Computed values

Crystal	Case	Method	Remark	Result
sodium in place of an molybdenum atom in amorphous MoN	site-averaged	r²SCAN	not checked against measurements; a learned potential made the glass; other atoms move most in some hops; some hops don't start from their lowest state; some hops end in hardly any well; only 2 sites gave a value; sites were chosen for an easy hop of the host's atom	E<sub>m</sub> into a neighbouring V_Mo 0.34 eV
reaction HMe-amd* → Me-amd* + H* on Al-terminated Ni2Al3(10-11)	HMe-amd: N,N'-dimethylacetamidine, Me-amd: N,N'-dimethylacetamidinate	harmonic transition-state theory on r²SCAN+rVV10//rev-vdW-DF2	the same calculation in rev-vdW-DF2 missed its lab check on barriers	log10(k<sub>f</sub>/s⁻¹) at 200 °C 3.2; log10(k<sub>f</sub>/s⁻¹) at 300 °C 5.1; log10(k<sub>f</sub>/s⁻¹) at 400 °C 6.5; base-10 logarithm of the per-site reverse rate constant in s⁻¹ at 300 °C and unit coverages -2.5; log10 of the probability of reaction per surface impingement from the gas at 300 °C 0.0
Ge(110) with a monolayer of H (one on each outermost Ge atom)	etch step (*Ge)(*GeH)2Ge• + COF2(g) → (*Ge)(*GeH)2GeF + COF(g) (the dangling bond taking F from COF2), computational cell spanning 1.36 nm² in the surface plane	HSE06-D3(BJ)//r²SCAN+rVV10	this method missed its lab check on barriers; semilocal DFT tends to lower or remove radicals' barriers	energy barrier from the adsorbed reactants to the transition state 1.50 eV; energy of the transition state with respect to the infinitely separated reactants 1.33 eV; energy barrier for the back reaction from the adsorbed product complex 0.97 eV; overall activation energy (maximum energy rise from any state to any later state, desorption included) 1.50 eV
amorphous In-Ga-Zn oxide (In:Ga:Zn = 2:1:2)	Zn atom (bonded to 4 O at 1.94 to 2.03 Å), defect-free, quenched sample 5	r²SCAN	such values missed their lab check; a learned potential made the glass	⁶⁷Zn quadrupolar coupling constant C_Q 26.3 MHz; quadrupolar asymmetry parameter η<sub>Q</sub> 0.20
gaseous CaO	name: calcium monoxide	binary-encounter-Bethe (BEB) theory on G0W0 levels//ωB97X-D3(BJ)	not checked against measurements	Maxwellian electron-impact ionization rate coefficient at T<sub>e</sub> = 2 eV 2.7e-15 m³/s; Maxwellian electron-impact ionization rate coefficient at T<sub>e</sub> = 3 eV 1.1e-14 m³/s; Maxwellian electron-impact ionization rate coefficient at T<sub>e</sub> = 5 eV 3.6e-14 m³/s; Maxwellian electron-impact ionization rate coefficient at T<sub>e</sub> = 10 eV 1.1e-13 m³/s
H interstitial near the interfaces of a ZrO<sub>2</sub>/SiO<sub>2</sub>/Si(001) gate stack	depth 1.0 Å into a-ZrO<sub>2</sub> from the second SiO<sub>2</sub>–ZrO<sub>2</sub> interface (interface 3), q = +1: 1 O neighbours, q = -1: 2 Zr neighbours	HSE	one site in one model	net spin magnetic moment in charge state +1 0.00 μ_B; nearest-neighbor distance of the H atom, to O, charge state +1 0.996 Å; intrinsic atomic orbital (IAO) partial charge of H in charge state +1 0.36 e
N<sub>2</sub>O* → NO* + N*, Ir(111), 2.5 Me-amd nm⁻² precoverage	1.61 nm² cell, Me-amd: N,N'-dimethylacetamidinate	r²SCAN+rVV10//rev-vdW-DF2	not checked against measurements	ΔE<sub>r</sub> (each adsorbed species calculated separately) -1.16 eV
hexagonal La<sub>2</sub>O<sub>3</sub>	O self-interstitial (O<sub>i</sub>), total magnetic moment 1 μB for q = -1 and 0 μB for q = -2	HSE06 + one-dimensional multiphonon theory	one charge is never the lowest (negative U); the carrier changes its orbital on the way; the host also self-traps holes; from an extrapolated curve; near or past the s-wave limit, so it only shows fast capture; depends on where the coupling is taken; such values missed their lab check badly, and real capture can be far faster	direct non-radiative multiphonon capture cross-section for holes at room temperature, defect initially in charge state -2 1.9e-14 cm²; direct non-radiative multiphonon capture cross-section for holes at 150 K, defect initially in charge state -2 2.7e-14 cm²; direct non-radiative multiphonon capture cross-section for holes at 450 K, defect initially in charge state -2 1.5e-14 cm²; direct multiphonon hole capture coefficient at room temperature for the defect in charge state -2 1.5e-07 cm³/s; activation energy of the hole capture cross section near 300 K for charge state -2 -0.01 eV
amorphous InGaZnO<sub>4</sub>	Zn atom (with a share of the trapped electrons; neighbours O at 1.98, 2.01 and 2.10 Å; nearest metal Ga at 2.50 Å; 1.64 Å from the defect) at an O vacancy with one H 2.2 Å away (charge -1; as H on metal; the missing O was bonded to 1 Ga and 2 Zn; the metals nearest to the vacant site are Zn at 1.6 Å, Ga at 1.7 Å, Zn at 1.7 Å, Zn at 2.7 Å and Zn at 3.3 Å)	r²SCAN	such values missed their lab check; a learned potential made the glass; it may ionize in a larger cell; metals trap two of the electrons, and in HSE06 such forms are almost never as stable as charge +1	⁶⁷Zn quadrupolar coupling constant C_Q 10.2 MHz; quadrupolar asymmetry parameter η<sub>Q</sub> 0.76
amorphous ternary oxide containing indium and gallium in a mole ratio of 2 to 1	O atom (bonded to 4 In; 3.53 Å from the defect) at an O vacancy holding one H (charge -1; as H on metal; the missing O was bonded to 2 In and 1 Ga; nearest metals Ga at 1.9 Å, In at 2.1 Å, In at 2.3 Å, In at 3.2 Å and Ga at 3.3 Å)	LAK on r²SCAN geometries	such values missed their lab check; a learned potential made the glass; metals trap two of the electrons, and in HSE06 such forms are almost never as stable as charge +1	¹⁷O C_Q 2.97 MHz
amorphous mixed oxide of indium, gallium and zinc in the atomic proportions 2:3:1	O atom (bonded to 2 In and 2 Ga at 1.86 to 2.29 Å), pristine, quenched model 7	HSE06 on r²SCAN geometries	such values missed their lab check; a learned potential made the glass	¹⁷O C_Q 3.61 MHz
reaction Co(Me-amd)2(g) + 7/4 BH3(g) → Co(s) + 7/4 BH2N(C(CH3)(NCH3))(CH3)(g) + 1/4 N2(g) + CH4(g)	Me-amd: N,N'-dimethylacetamidinate	ωB97M-V with measured sublimation enthalpies	this method missed its lab check	ΔH<sub>rxn</sub>(298 K) -4.50 eV